{"formula": "ordered Ba0.5Sr0.5GaGe", "sg": "P-3m1", "xc": "r2SCAN", "bulk modulus [GPa]": 48}